LaY₂Ga₃N₆ (C2) by HSE -> volume 14.1 Å³ per atom
Mg₃PdCu (Cmcm) by PET-OMat-S (machine-learned potential) -> formation energy -0.34 eV per atom
La₃Y₃ScSe₈ (R3̄m), neutral Y vacancy (V(Y)), 30-atom host supercell by HSE -> density of states within about 0.4 eV of the Fermi level 0.322 states/eV per atom
Y2Pt2Bi (P4/mbm), neutral Y-on-Pt antisite, 30-atom cell by r2SCAN+SOC (remark: doubtful) -> density of states within about 0.4 eV of the Fermi level 0.449 states/eV per atom
La4Zn2O (I4/mmm), (001) surface, 7.3 Å film by HSE12 -> work function 2.20 eV
MgYAlGe2 (P3m1) by PET-OMat-S (machine-learned potential) -> formation energy -0.48 eV per atom
Co₃Ni (P6₃/mmc), Pt-on-Ni substitution (Pt(Ni)), 1/6 substitution by r²SCAN -> density of states within about 0.4 eV of the Fermi level 0.670 states/eV per atom, spin polarisation near the Fermi level -60.32 %, net spin moment of the cell 35.7 μB, largest spin moment on one atom 1.930 μB
Mg₄SnTe₄Se (Cm) by PBEsol0 -> calculated band gap 2.60 eV
(110) Al₂NP surface (Pmc2₁), film thickness 12.0 Å by HSE -> calculated smallest direct gap 2.429 eV
W2Se3Te (P2/m), sheet, 2 layers by sX-LDA -> electron affinity 3.69 eV
RuCo₃CuAl₃ (P4mm) by r²SCAN -> lattice constant a 3.001 Å, lattice constant c 10.94 Å
ZrIrIn₅ (P4/mmm) by r²SCAN -> lattice constant a 4.573 Å, lattice constant c 7.306 Å
Ta₂NbNi₃Al₆ (Cm), neutral Ta vacancy (V(Ta)) (next to 7 Al, 5 Ni and 2 Ta), 36-atom host supercell by HSE -> density of states within about 0.4 eV of the Fermi level 0.451 states/eV per atom
La₂Pt₄Zn₃Al (P4̄m2), neutral La antisite on the Pt site (La(Pt)) (site 2 of 3), 30 atoms per supercell, pure elements as reference by optB86b-vdW (remark: doubtful: it includes the strain energy of another functional's geometry) -> formation energy 2.03 eV
M-type LuTaO₄, P-on-O substitution (P(O)) (4-fold site), dopant: P, 6.25% by r²SCAN -> net spin moment of the cell 1 μB, largest spin moment on one atom 0.467 μB
RbNbCl6 (R-3m), (11-20) surface, 9.6 Å film by r2SCAN+rVV10 -> electron affinity 5.23 eV
TiPdAl (P6₃/mmc), neutral Ti antisite on the Pd site (Ti(Pd)), 36-atom host supercell by GGA-PBEsol -> density of states within about 0.4 eV of the Fermi level 0.684 states/eV per atom
(100) Al₅P₂As₃ surface (C2), film thickness 8.8 Å by HSE -> calculated smallest direct gap 1.038 eV
ZnMoO₄ (P2/c), P-on-Zn substitution (P(Zn)), 1/4 substitution by r²SCAN -> calculated gap between filled and empty levels 0.665 eV
In₂S₂Se, neutral Se vacancy (V(Se)) in a sheet, 35 atoms per supercell, pure elements as reference by r²SCAN -> formation energy 1.91 eV
Cd₂HgSe₃ (R3), neutral Cd vacancy (V(Cd)) (site 2 of 2), 24 atoms per supercell, pure elements as reference by r²SCAN -> formation energy 3.61 eV
PuBi (Fm-3m), (110) surface, 6.7 Å film by LDA (remark: not the ground state; doubtful: it includes the strain energy of another functional's geometry) -> surface energy 1.15 J/m²
TiV₂Ir (P4₂/mmc), neutral vanadium antisite on the Ir site, 32 atoms per supercell, pure elements as reference by r²SCAN -> formation energy 2.56 eV
CaFeNiAs₂ (I4̄m2) by HSE (remark: not the ground state; doubtful: it includes the strain energy of another functional's geometry) -> formation energy -0.61 eV per atom